With DFT-HSE06, we obtain for HfZrW2Ag2 (No. 74) (remark: doubtful: it includes the strain energy of another functional's geometry) an energy of mixing ΔE_mix (reference states: HfWAg and ZrWAg, both in space group P4/nmm) of 0.524 meV per atom. Calculations on Hf3ZrW4Ag4 (I4mm) with r2SCAN+SOC (remark: doubtful: it includes the strain energy of another functional's geometry) yield an energy of mixing ΔE_mix (reference states: HfWAg and ZrWAg, both in space group P4/nmm) of 2.510 meV per atom.